DFT results

Li2AuSb [F-43m] | r²SCAN+rVV10 | density: 7.96 g/cm³ | cohesive energy: 3.02 eV/atom | states at Fermi level: 0.048 per eV per atom
Ce3CuSi2 [Pnma] | r²SCAN+rVV10 | density: 6.92 g/cm³ | energy above competing phases: 20 meV/atom | cohesive energy: 5.03 eV/atom | states at Fermi level: 1.15 per eV per atom
YHfZr2N4 [R3m] | r²SCAN | density: 8.43 g/cm³ | energy above competing phases: 25 meV/atom | cohesive energy: 7.09 eV/atom | states at Fermi level: 0.28 per eV per atom
GeSe (germanium selenide) [Cmcm] | r²SCAN+D4 | density: 4.74 g/cm³ | energy above competing phases: 21 meV/atom | states at Fermi level: 0.07 per eV per atom [experiment: GeSe (orthorhombic, Pnma): density 5.6 g/cm³ (298 K)]